DFT results

Ru(0001) with adsorbed CH3CH2CH2CH; r2SCAN+rVV10//rev-vdW-DF2 (remark: the same calculation in rev-vdW-DF2 missed its lab check); ΔE_form (ref. CH4(g) and H2(g)) 2.17 eV
InF3(01-12) facet, reaction In* + 3 F* + 3 Zn(C2H5)2(g) → In vacancy + In(C2H5)3(g) + 3 ZnF(C2H5)(g) at a top In atom (originally bonded to 6 F), 1.17 nm² cell; RPBE//r2SCAN+rVV10 (remark: r2SCAN+rVV10 missed its lab check on which materials etch); energy of the overall reaction per atom removed 2.44 eV
Cl2 adsorbed on bare Co(0001), coverage 1.19 per nm², reacted: split into 2 × Cl (on Co), 1 Cl-Cl bond opened; r2SCAN+rVV10; shortest Cl_ads–Co_surf bond distance 2.32 Å
bare W(110), reaction MoCl5 → MoCl4* + Cl* at a full inhibitor layer of dichlorodimethylsilane (bound by SiMe2Cl2 → SiC2H6* + 2 Cl*; 2.0 per nm²), 1.48 nm² cell, gas at 10 Pa; transition-state theory on rev-vdW-DF2//r2SCAN+rVV10 (remark: not checked against measurements; an unconfirmed saddle; the inhibitors move aside, over an unknown barrier; with estimated vibrations); log10 of the reverse rate constant in s⁻¹ at 400 °C 7.6; log10 of the reaction probability per surface collision at 400 °C 0.0
β-Ga2O3 in C2/m, N-for-O substitution, on the O site with 3 Ga neighbours at a mean 1.87 Å, net spin 0 μB at charge +1 and 1 μB at charge 0; HSE06 (remark: a lower electronic state was found; from an extrapolated curve; such values missed their lab check); energy released on relaxing charge state 0 from the equilibrium geometry of charge state +1 to its own 4.07 eV; mean number of phonons emitted (Huang–Rhys factor) on relaxing in charge state 0 from the charge +1 geometry 120
single Cs atom on free-standing monolayer 1H-MoS2 with a single Mo vacancy, where it lands, in a periodic sheet of 80 atoms; r2SCAN+rVV10; HOMO energy relative to the vacuum level on the atom's side -4.52 eV; LUMO energy referenced to vacuum at the atom-bearing face -4.22 eV
pristine (-111) facet of monoclinic-phase HfO2, ordered monolayer of the carboxylic acid C5H10O2 (R-COOH → RCOO* + H*, R = butyl, H* on a surface anion); r2SCAN+rVV10 on rev-vdW-DF2 geometries (remark: this kind of calculation missed its lab check); grafting density that minimizes the energy per molecule (candidates 2.29 and 4.58) 2.29 molecules/nm²
Ta4N3 in I4/mmm, Cu on Ta's site, an ordered alloy, the lowest of the inequivalent sites, rich limits set by the pure elements or spontaneous vacancies, ignoring other compounds; r2SCAN (remark: not checked against measurements); E_sol(Cu), Ta-rich, μ_Cu = E_bulk(Cu) 1.25 eV; E_sol(Cu), N-rich, μ_Cu = E_bulk(Cu) 0.97 eV
gas-phase reaction PtI → Pt + I; a collision-limit estimate on CCSD(T)//PBE0-D3(BJ) (remark: not checked against measurements; spin-orbit coupling is treated only roughly; a ground state's spin is unsure; the program warned about an electronic state); log₁₀ of the upper-bound high-pressure-limit rate coefficient in s⁻¹ at 200 °C -9.6; log₁₀ of the upper-bound high-pressure-limit rate coefficient in s⁻¹ at 300 °C -5.4; log₁₀ of the upper-bound high-pressure-limit rate coefficient in s⁻¹ at 400 °C -2.4
near-interface oxygen vacancy in a-Al2O3/a-InGa3Zn2O8, 0.8 Å into the amorphous InGa3Zn2O8 from interface 2; TASK (remark: one site in one model; one charge is only metastable; the glass itself may hold the carrier; a lower structure may be missing; the same calculation in HSE06 missed its lab check); (+2/0) charge transition level above the VBM of amorphous InGa3Zn2O8 2.90 eV
diamond cubic Si in Fd-3m, substitutional Co atom, charge 0, spin 1/2, about C3v symmetry, nucleus: Si with 1 Co at 2.31 Å and 3 Si at 2.35 Å, 2.31 Å from the atom with the most spin; DD-PBE0 on HSE06 geometries (remark: not fully relaxed; may be spin-contaminated; the isotropic part lacks core polarization); ²⁹Si isotropic hyperfine coupling constant -64.5 MHz; b(²⁹Si) (A∥ = a + 2b) -13.9 MHz
Ag on Pd's site beside a vacancy of Se in free-standing monolayer PdSe2 (pentagonal); dielectric-dependent range-separated hybrid r2SCAN (remark: such values missed their lab check); donor level (0/+1) above Ev 0.40 eV; donor level (0/+1) below Ec 2.40 eV; ε(+1/0) − E_vac -5.90 eV; acceptor level (-1/0) above Ev 1.56 eV; acceptor level (-1/0) below Ec 1.24 eV; ε(0/-1) − E_vac -4.74 eV
reaction cyclo[CCHCHCHCHCH]* → CHCHCHCHCHC* on Ru/Si-terminated CsCl-type RuSi(110); rev-vdW-DF2 (remark: this method missed its lab check); ETS − EIS, with the adsorbed reactant as initial state 1.51 eV
wurtzite Al0.75Sc0.25N doped with 16.7% Ga on the cation sites, stress-free, one quasi-random Al28Sc12Ga8N48 cell, single domain; r2SCAN+rVV10 (remark: not checked against measurements); e33 2.02 C m⁻²; e31 -0.67 C m⁻²; e15 -0.28 C m⁻²; e31,f -1.66 C m⁻²
WSi2 in I4/mmm, Cu-for-W substitution, rich limits set by the pure elements or spontaneous vacancies, ignoring other compounds; r2SCAN (remark: not checked against measurements; may not be converged with the cell's size); E_sol(Cu), W-rich, μ_Cu = E_bulk(Cu) 3.11 eV; E_sol(Cu), Si-rich, μ_Cu = E_bulk(Cu) 2.17 eV
step in which adsorbed Nb(CH3)3Cl2 and adsorbed SiCl3 react to give adsorbed Nb(CH3)3Cl and adsorbed SiCl4 on Si-terminated NbSi2(10-12); harmonic transition-state theory on optB88-vdW//rev-vdW-DF2 (remark: the same calculation in rev-vdW-DF2 missed its lab check on barriers; the surface itself rearranges; only an estimate, as no saddle converged); log10 of the forward rate constant in site⁻¹ s⁻¹ at 200 °C and unit coverages -1.4; log10 of the forward rate constant in site⁻¹ s⁻¹ at 300 °C and unit coverages 1.2; log10 of the forward rate constant in site⁻¹ s⁻¹ at 400 °C and unit coverages 3.1; log₁₀(k_−1/s⁻¹), reverse step, per site with θ = 1 for each reacting adsorbate, T = 300 °C 4.9
TiO2 (structure type: anatase), (112) film at -2% biaxial strain, space group C2/c, the ideal anatase cell's axes a ≤ b; LDA (remark: the same calculation in PBEsol on the r2SCAN+rVV10 structure missed its lab check); a-axis high-frequency permittivity ε∞ 6.92; ε^∞_bb 6.92; optical-frequency dielectric constant for E ∥ c 6.27
H2O adsorbed on GaN(0001), with NH2 on three in four of the top Ga atoms and NH3 on the rest, coverage 0.95 per nm², intact; RPA+rSE@PBEsol//r2SCAN+rVV10 (remark: not checked against measurements; the slab has an unscreened polarization field); adsorption energy (negative if bound) -0.32 eV
aqueous-phase ligand substitution step [Ni(NH3)2(H2O)4]²⁺ + NH3 ⇄ [Ni(NH3)3(H2O)3]²⁺ + H2O; LC-ωPBE-D3(BJ)/SMD//B3LYP-D4 with no outer waters (remark: the same calculation in ωB97M-V/SMD missed its lab check; the method's mean absolute error on like measurements is 8.8 log units); log10 of the complex formation constant at 25 °C 5.1
gas-phase dissociative ionization e⁻ + GeH3Ph → GeH3⁺ + Ph + 2 e⁻; ωB97M-V//ωB97X-D3(BJ) (remark: not checked against measurements); thermochemical reaction threshold ΔE(0 K) 11.61 eV
(0001)-oriented α-Al2O3 with a hydroxylated surface (15.3 bridging OH sites/nm²), ordered monolayer of the aminosilane C14H16F17NSi (O-H* + R-SiMe2(NMe2) → O-SiMe2R* + HNMe2, R = 1H,1H,2H,2H-perfluorodecyl), 2.04 molecules per nm², 2 per cell; rev-vdW-DF2 (remark: this kind of calculation missed its lab check; such tilts were far too large); tail tilt ⟨θ⟩ from the surface normal 53.5 °
Cl⁻ production by DEA to gas-phase TaF2Cl3 with TaF2Cl2 as the neutral fragment; CCSD(T)//ωB97X-D3(BJ) (remark: not checked against measurements); thermochemical reaction threshold ΔE(0 K) 0.47 eV
amorphous Ga-Zn oxide (Ga:Zn = 1:1), Zn atom (with a share of the trapped electrons; neighbours O at 1.94, 2.08 and 2.14 Å; nearest metal Zn at 2.49 Å; 3.65 Å from the defect) at interstitial H (charge -1; as a hydroxyl; nearest metals Zn at 2.5 Å, Ga at 2.6 Å, Zn at 2.6 Å, Zn at 2.6 Å and Zn at 2.6 Å); r2SCAN ΔSCF (remark: not checked against measurements; a learned potential made the glass; it may ionize in a larger cell; metals trap two of the electrons, and in HSE06 such forms are almost never as stable as charge +1; includes a lasting rearrangement of the glass; without the cell's charged background, about 0.2 eV higher per unit of positive charge); EB(Zn 2p) − ⟨EB(Zn 2p, defect-free film)⟩ -0.70 eV
P_Si at the (114)[1-10] symmetric tilt grain boundary in C11b MoSi2, substituting for Si 3.5 Å from the boundary plane, one solute atom per 0.81 nm²; r2SCAN (remark: not checked against measurements); ΔE_seg from a substitutional site in bulk MoSi2 (negative = attractive) -0.20 eV